DFT results

HSEsol run on Ga₃Y in #221, with the lattice vectors of YAl₃ finished: D(E) averaged from about 0.2 eV below to about 0.2 eV above EF = 0.369 states/eV per atom, Fermi-surface average of vF = 7.827 10⁵ m/s
DFT (LDA) run on Cu₂Ga₂S₃Te in #156 finished: D(E) averaged from about 0.2 eV below to about 0.2 eV above EF = 0.262 states/eV per atom